{"formula": "FrCs3Cl4", "sg": "Cmmm", "xc": "MS2", "calculated band gap [eV]": 5.3}
{"formula": "platinum lithium silver antimonide (PtLiAgSb)", "sg": "F-43m, #216", "xc": "HISS+SOC", "calculated band gap [eV]": 0.0}
{"formula": "CrIr5 intermetallic", "sg": "Cmmm, #65", "xc": "PBEsol", "calculated band gap [eV]": 0.0}
{"formula": "C2ClNO", "sg": "P-1, #2", "case": "external pressure of 3 GPa", "xc": "DD-RSH-CAM", "calculated band gap [eV]": 6.7}
{"formula": "dihafnium sulfide (Hf2S)", "sg": "P63/mmc, #194", "case": "ε_biax = +1.5% in the (0001) plane", "xc": "GW (G0W0@PBEsol)", "calculated band gap [eV]": 0.0}
{"formula": "PbZnSn4S2Te4", "sg": "Cm, #8", "xc": "r2SCAN0", "calculated band gap [eV]": 1.3}
{"formula": "scandium indium sulfide (ScInS3)", "sg": "P21/m, #11", "case": "-0.75% [010] uniaxial strain", "xc": "r2SCAN+D3(BJ)", "calculated band gap [eV]": 2.0}
{"formula": "SnPtS2Te2", "sg": "P3m1, #156", "xc": "HISS", "calculated band gap [eV]": 0.0}
{"formula": "scandium indium aluminum nitride (Sc2InAlN4)", "sg": "C2/m, #12", "xc": "LDA", "calculated band gap [eV]": 1.5}
{"formula": "InGa6As5Sb2", "sg": "Imm2", "case": "+2% biaxial strain in the (001) plane, other dimensions held", "xc": "HSE06", "calculated band gap [eV]": 0.3}
{"formula": "yttrium scandium aluminum nitride (Y2Sc2AlN5)", "sg": "Immm, #71", "xc": "LDA", "calculated band gap [eV]": 0.2}
{"formula": "scandium zirconium antimonide (Sc3ZrSb2)", "sg": "P-4m2, #115", "xc": "PBEsol", "calculated band gap [eV]": 0.0}
{"formula": "yttrium indium oxide (Y4In2O9)", "sg": "Cm, #8", "xc": "HSE06", "calculated band gap [eV]": 3.8}
{"formula": "CdZnSi2P3As", "sg": "P1, #1", "xc": "LDA", "calculated band gap [eV]": 1.3}
{"formula": "Mg4ZnCd3In4 intermetallic", "sg": "P-43m, #215", "xc": "HSEsol", "calculated band gap [eV]": 0.0}
{"formula": "Cd2Al2Se3Te2", "sg": "P-3m1", "xc": "HSE06+D3", "calculated band gap [eV]": 1.8}
{"formula": "ordered CuGa0.5Al1.5", "sg": "P-4m2, #115", "xc": "HSE06", "calculated band gap [eV]": 0.0}
{"formula": "In3GaP3Sb", "sg": "Cm", "xc": "HSEsol", "calculated band gap [eV]": 0.2}
{"formula": "ordered InP0.75As0.25", "sg": "P-43m, #215", "case": "constrained to the In4P3Sb lattice", "xc": "rSCAN", "calculated band gap [eV]": 0.4}
{"formula": "spinel cadmium aluminate", "case": "+3% [110]/[001] shear strain", "xc": "PBEsol", "calculated band gap [eV]": 2.6}
{"formula": "Ca2CdIBr5", "sg": "Cm", "case": "+2.4% uniaxial strain along [010]", "xc": "r2SCANh+SOC", "calculated band gap [eV]": 3.7}
{"formula": "Hg2SeTe", "sg": "R3m", "case": "+4.5% biaxial strain in the (11-20) plane, other dimensions held", "xc": "PBEsol+D3(BJ)", "calculated band gap [eV]": 0.0}
{"formula": "CsGeH3", "sg": "R3m", "xc": "HSE06", "calculated band gap [eV]": 2.7}
{"formula": "ZrTiTe4", "sg": "P2/m", "case": "-1.2% biaxial strain in the (100) plane", "xc": "HSE06+D3(BJ)", "calculated band gap [eV]": 0.0}